At the SCAN+rVV10 level, Ga2 La1 O6 Y1 in R32 (remark: doubtful: the cell and its end members may not have kept one structure) shows a mixing enthalpy with respect to R-3c LaGaO3 and R-3c YGaO3 of 11.74 meV atom⁻¹.